Simulation summary

Ni5Zn (R32) | r2SCAN | net moment: 0.46 μB per atom
Al2Co3Ni (Cm) | HSE06 | net moment: 0.98 μB per atom
cesium tetrachloromanganate(II) (I4/mmm) | r2SCAN+rVV10 (remark: not the ground state) | net moment: 0.71 μB per atom
β-manganese pyrovanadate, biaxially strained by -1.6% in the (001) plane | GAM | net moment: 0.91 μB per atom